Computed values

formula, case, functional, remark, ¹³⁹La A-tensor principal component (smallest in magnitude) [MHz], lanthanum-139 principal hyperfine constant A2 (second largest in magnitude) [MHz], largest-magnitude principal value of the HFC tensor A(¹³⁹La) [MHz]
A-La2O3, "lanthanum-site zinc (Zn_{La}), charge 0, spin 1/2, about Cs symmetry, nucleus: La with 7 O at 2.34 to 2.80 Å, 2.8 Å from the atom with the most spin, mean of 2 alike", HSE06, "a lower, rearranged state exists; the isotropic part lacks core polarization", -9.17, -10.4, -12.9